Task: estimate the SevenNet-0 (machine-learned potential) result for a neutral Hf-site vacancy (VHf) (site 1 of 2) in Hf₂S₇SeSn₂ (space group P3m1) (36-atom cell, from the pure elements) (remark: doubtful: it includes the strain energy of another functional's geometry).
Answer: formation energy 6.6 eV